O/Cl-Ge(111) (one Cl atop every surface Ge, 21.7 O per nm²), removal of one surface atom as GeCl2(g), A = 1.25 nm² per surface cell by RPBE//r²SCAN+rVV10 (remark: not checked against measurements; a rebuilt layer, which a real surface needn't reach; an upper bound) → removal energy of the most easily removed site found, with surface species providing any ligands 4.14 eV
GaN(0001), with OH on three in four of the top Ga atoms and H2O on the rest, after adsorbing 5.7 HCl per nm², removal of one surface atom as NH3(g), 1.05 nm² cell by RPBE//r²SCAN+rVV10 (remark: not checked against measurements; a rebuilt layer, which a real surface needn't reach; an upper bound; the polar slab has an unscreened field; the starting surface has a lower form) → removal energy of the most easily removed site found, with surface species providing any ligands 0.91 eV
HBr-dosed m-ZrO2(-111), initially clean, at an uptake of 5.3 HBr nm⁻², removal of one surface atom as ZrBr4(g), A = 1.33 nm² per surface cell by r²SCAN+rVV10 (remark: not checked against measurements; a rebuilt layer, which a real surface needn't reach; an upper bound) → removal energy of the most easily removed site found, with surface species providing any ligands 6.29 eV
rearranged form of fluorinated α-Al2O3(1-102), with terminal F and bridging F, after adsorbing 4.9 HF per nm², removal of one surface atom as AlF3(g), A = 1.22 nm² per surface cell by rev-vdW-DF2//r²SCAN+rVV10 (remark: not checked against measurements; a rebuilt layer, which a real surface needn't reach; an upper bound) → removal energy of the most easily removed site found, with surface species providing any ligands 2.75 eV
initially clean (100) surface of ZrN after 7.2 N per nm² have each been replaced by 2 O, removal of one surface atom as NO(g), A = 0.84 nm² per surface cell by RPBE//r²SCAN+rVV10 (remark: not checked against measurements; a rebuilt layer, which a real surface needn't reach; an upper bound) → removal energy of the most easily removed site found, with surface species providing any ligands 9.20 eV